Calculated properties

| Compound | Case | Theory | Result |
|---|---|---|---|
| orthorhombic antipolar HfO2 (space group No. 61, Pbca) containing cerium on 6.25% of its cation sites | clamped to the polar phase's (111) plane at +3% biaxial strain, in its own lowest orientation, one quasi-random Hf30Ce2O64 cell | r2SCAN+rVV10 | ECN(Ce) 6.8; d_mean(Ce), bond length 2.291 Å; ECN(Hf) 6.8; d_mean(Hf), bond length 2.156 Å; ECN(O) 3.4; d_mean(O), bond length 2.161 Å |
| orthorhombic antipolar HfO2 (space group No. 61, Pbca) containing cerium on 9.38% of its cation sites | stress-free, one quasi-random Hf29Ce3O64 cell | r2SCAN+rVV10 | ECN(Ce) 6.8; d_mean(Ce), bond length 2.263 Å; ECN(Hf) 6.8; d_mean(Hf), bond length 2.138 Å; ECN(O) 3.4; d_mean(O), bond length 2.144 Å |
| t-phase ZrO2 (space group P42/nmc) with 6.25 cation% Ce | clamped to the polar phase's (001) plane at -3% biaxial strain, in its own lowest orientation, one quasi-random Zr30Ce2O64 cell | r2SCAN+rVV10 | ECN(Ce) 7.5; d_mean(Ce), bond length 2.274 Å; ECN(Zr) 6.6; d_mean(Zr), bond length 2.142 Å; ECN(O) 3.3; d_mean(O), bond length 2.149 Å |
| monoclinic (P21/c) HfO2 with Ce on 12.5% of the cation sites, with the dopants filling adjacent cation planes in turn, normal to the polar phase's a axis | stress-free, Hf28Ce4O64 cell | r2SCAN+rVV10 | ECN(Ce) 6.6; d_mean(Ce), bond length 2.253 Å; ECN(Hf) 6.7; d_mean(Hf), bond length 2.132 Å; ECN(O) 3.4; d_mean(O), bond length 2.144 Å |
| Hf0.5Zr0.5O2 with the monoclinic P21/c structure and 6.25% cationic substitution by Ce | clamped to the polar phase's (111) plane at +2% biaxial strain, in its own lowest orientation, one quasi-random Hf15Zr15Ce2O64 cell | r2SCAN+rVV10 | ECN(Ce) 6.6; d_mean(Ce), bond length 2.251 Å; ECN(Hf) 6.7; d_mean(Hf), bond length 2.130 Å; ECN(Zr) 6.7; d_mean(Zr), bond length 2.142 Å |
| polar orthorhombic (Pca21) Hf0.5Zr0.5O2 with Ce on 12.5% of the cation sites | (001) film at +2% biaxial strain, one quasi-random Hf14Zr14Ce4O64 cell | r2SCAN+rVV10 | ECN(Ce) 6.7; d_mean(Ce), bond length 2.285 Å; ECN(Hf) 6.6; d_mean(Hf), bond length 2.147 Å; ECN(Zr) 6.6; d_mean(Zr), bond length 2.158 Å |
| tetragonal (P42/nmc) ZrO2 with Ce on 12.5% of the cation sites, with the dopants clustered on neighbouring sites | stress-free, Zr28Ce4O64 cell | r2SCAN+rVV10 | ECN(Ce) 7.6; d_mean(Ce), bond length 2.293 Å; ECN(Zr) 6.7; d_mean(Zr), bond length 2.161 Å; ECN(O) 3.4; d_mean(O), bond length 2.175 Å |
| (Y, Ce)-codoped Hf0.5Zr0.5O2 in the antipolar Pbca structure (6.25% and 3.12% cation substitution, respectively, with compensating vacancies at 1.56% of O sites) | stress-free, one quasi-random Zr15Hf14Y2CeO63 cell | r2SCAN+rVV10 | ECN(Ce) 6.5; d_mean(Ce), bond length 2.277 Å; ECN(O) 3.4; d_mean(O), bond length 2.147 Å |